{"formula": "Y3Sc2GaN6", "sg": "P4/mmm", "xc": "DFT-PBEsol", "lowest optical phonon at the zone centre (negative if imaginary) [cm⁻¹]": -249.7}
{"formula": "LaYAuZn", "sg": "P4mm", "xc": "DFT-PBEsol", "lowest optical phonon at the zone centre (negative if imaginary) [cm⁻¹]": 66.63}
{"formula": "Pb2CuO2F2", "sg": "I4/mmm", "case": "lattice parameters set to Ba2CuO2F2 values", "xc": "DFT-r2SCAN", "density of states within about 0.2 eV of the Fermi level [states/eV per atom]": 0.138}
{"formula": "InGaAlVAs4", "sg": "Pm", "case": "+0.8% [100] uniaxial strain", "xc": "r2SCAN0", "calculated band gap [eV]": 2.08}